DFT results

formula & space group & theory & density [g/cm³] & mean distance to the nearest neighbour [Å] & lattice constant a [Å] & lattice constant c [Å] & mean distance from the Ge site to its 6 nearest neighbours [Å] \\
\hline
trigonal BaGe2Te3 & #164 & HSE06 & 5.804 & 3.110 & 4.435 & 22.36 & 3.047 \\